Relaxed structures from a DFT study of the reaction NH3(g) → NH2* + H* (dissociative adsorption) at facing atoms of two dimer rows (bare Si and bare Si) on clean Si(001)-2×1

They can include metastable forms, forms that only their symmetry keeps from distorting, and reference structures, such as a clean host or a free molecule. Many lattices were held, and may come from another functional. Learned potentials proposed many of the starting structures, and made any amorphous part.

A slab (35 H, 1 N and 112 Si atoms), relaxed in r2SCAN+rVV10 with the first 64 atoms held:
148
Lattice="15.3748 0 0 0 15.3748 0 0 0 25" pbc="T T F"
H 1.922 0.789 6
H 5.766 0.789 6
H 9.609 0.789 6
H 13.453 0.789 6
H 1.922 3.055 6
H 5.766 3.055 6
H 9.609 3.055 6
H 13.453 3.055 6
H 1.922 4.633 6
H 5.766 4.633 6
H 9.609 4.633 6
H 13.453 4.633 6
H 1.922 6.899 6
H 5.766 6.899 6
H 9.609 6.899 6
H 13.453 6.899 6
H 1.922 8.476 6
H 5.766 8.476 6
H 9.609 8.476 6
H 13.453 8.476 6
H 1.922 10.742 6
H 5.766 10.742 6
H 9.609 10.742 6
H 13.453 10.742 6
H 1.922 12.32 6
H 5.766 12.32 6
H 9.609 12.32 6
H 13.453 12.32 6
H 1.922 14.586 6
H 5.766 14.586 6
H 9.609 14.586 6
H 13.453 14.586 6
Si 1.922 1.922 6.968
Si 5.766 1.922 6.968
Si 9.609 1.922 6.968
Si 13.453 1.922 6.968
Si 1.922 5.766 6.968
Si 5.766 5.766 6.968
Si 9.609 5.766 6.968
Si 13.453 5.766 6.968
Si 1.922 9.609 6.968
Si 5.766 9.609 6.968
Si 9.609 9.609 6.968
Si 13.453 9.609 6.968
Si 1.922 13.453 6.968
Si 5.766 13.453 6.968
Si 9.609 13.453 6.968
Si 13.453 13.453 6.968
Si 0 1.922 8.327
Si 3.844 1.922 8.327
Si 7.687 1.922 8.327
Si 11.531 1.922 8.327
Si 0 5.766 8.327
Si 3.844 5.766 8.327
Si 7.687 5.766 8.327
Si 11.531 5.766 8.327
Si 0 9.609 8.327
Si 3.844 9.609 8.327
Si 7.687 9.609 8.327
Si 11.531 9.609 8.327
Si 0 13.453 8.327
Si 3.844 13.453 8.327
Si 7.687 13.453 8.327
Si 11.531 13.453 8.327
Si 3.88 0 9.694
Si 7.65 0 9.692
Si 11.569 0 9.676
Si 15.328 0 9.674
Si 3.89 3.843 9.671
Si 7.649 3.844 9.673
Si 11.569 3.841 9.689
Si 15.338 3.844 9.692
Si 3.88 7.687 9.691
Si 7.653 7.687 9.691
Si 11.577 7.687 9.67
Si 15.329 7.688 9.672
Si 3.891 11.532 9.671
Si 7.649 11.531 9.674
Si 11.569 11.534 9.69
Si 15.338 11.532 9.693
Si 1.903 0 10.939
Si 9.619 -0.001 10.947
Si 1.941 3.844 10.934
Si 9.599 3.843 10.939
Si 1.904 7.688 10.935
Si 9.63 7.687 10.933
Si 1.941 11.532 10.935
Si 9.6 11.53 10.939
Si 13.449 0 11.124
Si 5.768 3.843 11.12
Si 13.452 7.687 11.122
Si 5.768 11.531 11.121
Si 5.767 0 11.157
Si 13.451 3.845 11.154
Si 5.764 7.687 11.151
Si 13.452 11.53 11.155
Si 1.922 1.925 12.263
Si 9.603 1.924 12.27
Si 1.92 5.766 12.26
Si 9.612 5.763 12.251
Si 1.92 9.609 12.261
Si 9.611 9.61 12.252
Si 9.604 13.45 12.269
Si 1.923 13.452 12.264
Si 5.767 1.937 12.548
Si 13.447 1.91 12.546
Si 5.772 5.751 12.541
Si 13.442 5.78 12.546
Si 5.772 9.623 12.542
Si 13.442 9.595 12.547
Si 5.768 13.438 12.548
Si 13.447 13.465 12.546
Si 0.103 1.812 13.795
Si 11.42 1.817 13.801
Si 3.739 2.035 13.796
Si 7.788 2.039 13.809
Si 3.741 5.652 13.79
Si 7.819 5.684 13.755
Si 0.1 5.875 13.793
Si 11.415 5.895 13.799
Si 0.101 9.497 13.793
Si 11.415 9.483 13.799
Si 3.741 9.723 13.79
Si 7.819 9.691 13.758
Si 3.741 13.342 13.797
Si 7.789 13.335 13.81
Si 0.103 13.561 13.794
Si 11.419 13.56 13.801
Si 2.866 0.001 14.527
Si 8.664 0 14.537
Si 0.977 3.844 14.528
Si 10.551 3.861 14.517
Si 2.859 7.687 14.514
Si 0.977 11.529 14.529
Si 10.55 11.518 14.518
Si 8.531 7.687 14.767
Si 0.642 -0.001 15.246
Si 8.327 3.874 15.232
Si 0.643 7.686 15.246
Si 8.327 11.502 15.233
Si 10.887 0.001 15.252
Si 3.204 3.846 15.254
Si 10.881 7.689 15.282
Si 3.204 11.53 15.252
H 6.688 7.694 16.477
N 7.706 7.676 16.537
H 7.979 6.833 17.045
H 8.007 8.49 17.074
